Computed values

| formula | symmetry | case | theory | remark | result |
|---|---|---|---|---|---|
| IGZO (InGaZnO4) | P2/m, monoclinic | Li-Sn pair (Li_Zn–Sn_In), Ga and Zn ordered in rows, charge 0, on the In site with 6 O at 2.17 to 2.23 Å, atom: O with 1 Li at 2.00 Å, 1 Sn at 2.05 Å and 2 In at 2.16 to 2.18 Å, 2.0 Å from the defect | r2SCAN ΔSCF | such values missed their lab check | oxygen 1s core-electron binding energy minus its value at the same site in the defect-free lattice 0.03 eV; ΔEB(O 1s) relative to the perfect-crystal O site average -0.21 eV; initial-state O 1s binding-energy shift with respect to the corresponding site in the pristine crystal -0.03 eV; final-state relaxation contribution to the O 1s BE shift from the perfect-lattice value at the same site 0.06 eV |
| amorphous SiO2 between TaN(001) electrodes with 4.0 more O per nm² | - | O atom (bonded to 2 Si at 1.70 Å and 1 Ta at 2.72 Å; 2.6 Å into the amorphous SiO2 from the electrode's outer plane) in a stack | PBEsol ΔSCF on r2SCAN geometries | atoms' shifts narrowly missed their lab check; one small model of the interface; the shift's zero is unsure by a few tenths of an eV | core-level shift (CLS) of O 1s from its mean binding energy in amorphous SiO2 between 3 and 5.5 Å from the metal 0.22 eV; initial-state term of ΔEB(O 1s) relative to the mean EB at 3–5.5 Å from the metal in the a-SiO2 0.89 eV; final-state screening component of the O 1s XPS shift relative to the mean line 3–5.5 Å into the amorphous SiO2 from the metal -0.67 eV |
| amorphous 1:2:1 indium-gallium-zinc oxide | - | O atom (neighbours Ga at 1.82 Å (which has 4 O), Ga at 1.96 Å (6 O), Zn at 1.97 Å (5 O)), quenched, defect-free, sample ID 3 | r2SCAN ΔSCF | not checked against measurements; a learned potential made the glass | O 1s XPS binding energy shift vs. the mean over O atoms in the defect-free film -0.06 eV |
| nitrided SiO2 on the 4H-SiC{0001} faces | - | O atom (bonded to 2 Si at 1.63 to 1.64 Å with an angle of 155°; 2.6 Å from the defect's centre; 5.4 Å into the amorphous SiO2 from the interface at the Si face (0001) of 4H-SiC) at an O vacancy (charge 0; 4.6 Å into the amorphous SiO2 from the interface at the Si face (0001) of 4H-SiC) in a stack | HSE06 ΔSCF | atoms' shifts narrowly missed their lab check; one small model of the interface | change in the same atom's O 1s binding energy on introducing the defect -0.29 eV |
| amorphous 10:1:1 indium-gallium-zinc oxide | - | O atom (neighbours In at 2.04 Å (which has 5 O), In at 2.08 Å (5 O), In at 2.22 Å (5 O); 2.71 Å from the defect) at interstitial H (charge -1; as H on metal; nearest metals In at 1.8 Å, In at 1.8 Å, In at 3.2 Å, In at 3.3 Å and In at 3.5 Å) | r2SCAN ΔSCF | not checked against measurements; a learned potential made the glass; usually not the lowest form at this charge; includes a lasting rearrangement of the glass; without the cell's charged background, about 0.2 eV higher per unit of positive charge | O 1s XPS binding energy shift vs. the mean over O atoms in the defect-free film -0.19 eV |
| amorphous SiO2 with 4.1 Si-CH3 per nm² | - | O atom (in CO2; bonded to C, and to Si of the surface) of reacted CO2 (turned into C2H3O2 (with CH3 from the slab, on Si)), coverage 0.69 per nm² | PBEsol ΔSCF on r2SCAN+rVV10 geometries | not checked against measurements; one small patch, and a learned potential made the glass; other products may be lower | O 1s binding energy minus that of O bonded to C in gaseous CO2 -3.53 eV |
| 4H-SiC(0001), with one H on each top Si atom | - | O atom (in OH; bonded to H, and to Si of the surface; donating an H bond to N) of reacted N2O (split into N2 (with no bond to the surface) and OH (with H from the slab, on Si)), coverage 1.02 per nm² | HSE06 ΔSCF on r2SCAN+rVV10 geometries | not checked against measurements; other products may be lower | O 1s binding energy minus that of O bonded to N in gaseous N2O -4.59 eV |
| amorphous In-Ga-Zn oxide (In:Ga:Zn = 2:1:2) | - | O atom (neighbours Zn at 1.87 Å (which has 4 O), Zn at 1.91 Å (4 O), In at 2.03 Å (5 O); 3.4 Å from the defect) at an O vacancy holding one H (charge -1; as H on metal; the missing O was bonded to 2 In and 2 Zn; nearest metals Zn at 2.0 Å, In at 2.1 Å, In at 2.3 Å, Zn at 2.4 Å and Ga at 2.7 Å) | r2SCAN ΔSCF | not checked against measurements; a learned potential made the glass; it may ionize in a larger cell; metals trap two of the electrons, and in HSE06 such forms are almost never as stable as charge +1; without the cell's charged background, about 0.2 eV higher per unit of positive charge | O 1s XPS binding energy shift vs. the mean over O atoms in the defect-free film -0.60 eV |
| orthorhombic-phase (100) HfO2 on top of a-SiO2 | - | O atom (bonded to 2 Si at 1.67 to 1.71 Å and 2 Hf at 2.47 to 2.52 Å; 0.3 Å into the amorphous SiO2 from the interface) in a stack | r2SCAN ΔSCF on HSE06 geometries | atoms' shifts narrowly missed their lab check; one small model of the interface; includes this model's interface dipole | O 1s core-level shift relative to the mean binding energy inside orthorhombic HfO2 2.51 eV |
| amorphous 4:1:1 indium-gallium-zinc oxide | - | O atom (neighbours In at 2.17 Å (which has 6 O), In at 2.20 Å (6 O), In at 2.22 Å (5 O), In at 2.35 Å (6 O); 3.88 Å from the defect) at an O vacancy holding one H (charge +1; as H on metal; the missing O was bonded to 4 In; nearest metals In at 2.0 Å, In at 2.1 Å, In at 2.2 Å, In at 2.8 Å and In at 3.7 Å) | r2SCAN ΔSCF | not checked against measurements; a learned potential made the glass; without the cell's charged background, about 0.2 eV higher per unit of positive charge | O 1s XPS binding energy shift vs. the mean over O atoms in the defect-free film 0.00 eV |
| SiO2 on the (001) surface of Si0.75Ge0.25 constrained in plane to the silicon lattice | - | O atom (bonded to 1 H at 0.96 Å and 1 Si at 1.61 Å with an angle of 121°; 5.3 Å into the amorphous SiO2 from the interface) in a stack | PBEsol ΔSCF on HSE06 geometries | atoms' shifts narrowly missed their lab check; one small model of the interface; the alloy is an ordered stand-in | ΔEB(O 1s) referenced to the average line position inside the a-SiO2 layer -0.23 eV; O 1s binding-energy shift in the initial-state approximation, referenced to the mean line inside the amorphous SiO2 layer -0.58 eV; final-state term of ΔEB(O 1s) relative to the mean line inside the a-SiO2 0.35 eV |
| fluorinated (-111) surface of monoclinic HfO2 with 18.3 F atoms per nm² | - | O atom (bonded to Ru, and to Hf of the surface) of intact adsorbed RuO4, 0.76 nm⁻² coverage | PBEsol ΔSCF on r2SCAN+rVV10 geometries | not checked against measurements; the surface is metastable, as it has a lower form; a bond of the surface opens; less sure, as electrons probably drifted into a level that the hole pulls down | O 1s binding energy minus that of O bonded to Ru in gaseous RuO4 -0.32 eV |
| amorphous In2O3 (a-In2O3) | - | O atom (neighbours In at 2.04 Å (which has 5 O), In at 2.12 Å (6 O), In at 2.13 Å (5 O); 2.6 Å from the defect) at an O vacancy (charge +2; the missing O was bonded to 4 In; nearest metals In at 2.3 Å, In at 2.5 Å, In at 2.5 Å, In at 2.6 Å and In at 3.1 Å) | HSE06 ΔSCF on r2SCAN geometries | not checked against measurements; a learned potential made the glass; without the cell's charged background, about 0.2 eV higher per unit of positive charge | O 1s XPS binding energy shift vs. the mean over O atoms in the defect-free film 0.01 eV |
| HZO (HfZrO4) | Pc, monoclinic | Ge-on-Hf substitution (Ge_Hf), polar orthorhombic phase, Hf and Zr in alternate (001) planes, charge 0, atom: O with 1 Hf at 2.01 Å and 2 Zr at 2.01 to 2.13 Å, 2.8 Å from the defect | PBEsol ΔSCF on r2SCAN geometries | such values missed their lab check | oxygen 1s core-electron binding energy minus its value at the same site in the defect-free lattice -0.54 eV; ΔEB(O 1s) relative to the perfect-crystal O site average -0.31 eV |
| amorphous In-Zn oxide (In:Zn = 1:2) | - | O atom (of a hydroxyl; neighbours Zn at 2.04 Å (which has 4 O), In at 2.17 Å (4 O), In at 2.35 Å (6 O); H at 1.004 Å; 1.0 Å from the defect) at an O vacancy holding two H (charge +2; as one H on metal and a hydroxyl; the missing O was bonded to 2 In and 2 Zn; nearest metals Zn at 2.0 Å, In at 2.1 Å, In at 2.6 Å, Zn at 3.0 Å and Zn at 3.0 Å) | r2SCAN ΔSCF | a learned potential made the glass; without the cell's charged background, about 0.2 eV higher per unit of positive charge | O 1s XPS binding energy shift vs. the mean over O atoms in the defect-free film 1.61 eV |
| Mo(110)/a-Al2O3/Mo(110) MIM structure with 6.2 added oxygen atoms per nm² | - | O atom (bonded to 3 Al at 1.95 to 2.02 Å and 2 Mo at 2.41 to 2.50 Å; 2.7 Å from the defect's centre; 2.2 Å into the amorphous Al2O3 from the electrode's outer plane) at an O vacancy (1.2 Å outside the electrode's outer plane) in a stack | LAK ΔSCF on r2SCAN geometries | atoms' shifts narrowly missed their lab check; one small model of the interface; the stack has a lower, rebuilt form | change in the same atom's O 1s binding energy on introducing the defect -0.05 eV |
| amorphous SiO2 on rutile SnO2(101) | - | O atom (bonded to 2 Si at 1.62 to 1.63 Å with an angle of 152°; 5.0 Å into the amorphous SiO2 from the interface) in a stack | PBEsol ΔSCF on HSE06 geometries | atoms' shifts narrowly missed their lab check; one small model of the interface; includes this model's interface dipole | core-level O 1s binding-energy shift (relative to the mean line inside the rutile SnO2) 1.29 eV; initial-state part of the O 1s shift (relative to the mean line inside the rutile SnO2) -0.45 eV; final-state (screening) part of the O 1s shift (relative to the mean line inside the rutile SnO2) 1.74 eV |
| amorphous 5:1:6 indium-gallium-zinc oxide | - | O atom (of a hydroxyl; neighbours Zn at 2.05 Å (which has 4 O), In at 2.10 Å (6 O), In at 2.54 Å (6 O); H at 0.971 Å; 0.97 Å from the defect) at interstitial H (charge +1; as a hydroxyl; nearest metals Zn at 2.2 Å, Zn at 2.5 Å, In at 2.6 Å, In at 2.7 Å and Ga at 2.9 Å) | HSE06 ΔSCF on r2SCAN geometries | a learned potential made the glass; without the cell's charged background, about 0.2 eV higher per unit of positive charge | O 1s XPS binding energy shift vs. the mean over O atoms in the defect-free film 1.86 eV |
| HfO2/SiO2 on Si(001) (model 2) | - | O atom (bonded to 1 Si at 1.62 Å and 2 Hf at 2.18 to 2.31 Å; 0.1 Å into the amorphous SiO2 from the SiO2/HfO2 interface nearest the channel's lower face) in a stack | PBEsol ΔSCF on HSE06 geometries | atoms' shifts narrowly missed their lab check; one small model of the interface | O 1s CLS (ref. mean BE inside a-SiO2 on the upper channel surface) -0.74 eV; O 1s initial-state shift with respect to the average binding energy in the interior of the amorphous SiO2 on top of the channel -0.17 eV; final-state (FS) part of the oxygen 1s photoemission shift, measured from the average line inside the amorphous SiO2 atop the channel -0.57 eV |
| wurtzite beryllium oxide | P63mc, hexagonal | vacancy-H pair (V_O–H_i), charge -1, atom: O with 4 Be at 1.58 to 1.70 Å, 2.0 Å from the defect | r2SCAN ΔSCF | such values missed their lab check | O 1s core-level shift (CLS) referenced to the ideal bulk crystal -1.15 eV; O 1s initial-state CLS vs. defect-free bulk -1.04 eV; screening contribution to the O 1s binding-energy shift with respect to the pristine crystal -0.11 eV |
| amorphous Al2O3 layer between (001)-oriented TiN electrodes with an additional 5.2 oxygen atoms per square nanometre | - | O atom (bonded to 5 Ti at 2.06 to 2.27 Å; 0.1 Å from the defect's centre; in the electrode's outer plane) at an N vacancy (in the electrode's outer plane) in a stack | r2SCAN ΔSCF | atoms' shifts narrowly missed their lab check; one small model of the interface; the stack has a lower, rebuilt form; includes a wider rearrangement of the stack; atoms move off their sites; the shift's zero is unsure by a few tenths of an eV | O 1s binding energy shift with respect to the average in defect-free amorphous Al2O3 at 3–5.5 Å from the metal -0.13 eV |
| amorphous In-Ga-Zn oxide (In:Ga:Zn = 2:1:1) | - | O atom (neighbours Ga at 1.84 Å (which has 4 O), In at 2.15 Å (5 O), In at 2.16 Å (6 O); 3.11 Å from the defect) at an O vacancy holding one H (charge -1; as H on metal; the missing O was bonded to 2 In and 1 Ga; nearest metals Ga at 1.5 Å, In at 1.7 Å, In at 2.3 Å, Ga at 3.8 Å and In at 3.9 Å) | r2SCAN ΔSCF | not checked against measurements; a learned potential made the glass; metals trap two of the electrons, and in HSE06 such forms are almost never as stable as charge +1; without the cell's charged background, about 0.2 eV higher per unit of positive charge | O 1s XPS binding energy shift vs. the mean over O atoms in the defect-free film -0.23 eV |
| α-Al2O3 (0001) (hydroxylated, bridging OH: 15.3 nm⁻²) | - | O atom (in C3H8AlO2; bonded to H and Al) of the adsorbed product of the step O-AlMe(OiPr)* + H2O → O-Al(OH)(OiPr)* + CH4 (earlier: AlMe2(OiPr) monomer binds at O-H and loses Me as CH4), 0.73 nm⁻² coverage | r2SCAN ΔSCF on r2SCAN+rVV10 geometries | not checked against measurements; the product may have lower forms | ΔBE(O 1s) vs. gas-phase H2O (reference O bonded to 2 H) -4.58 eV; O 1s CLS in the initial-state approximation, relative to O bonded to 2 H in an isolated H2O molecule -2.35 eV; O 1s core-level shift minus its initial-state part, relative to O bonded to 2 H in gas-phase H2O -2.23 eV |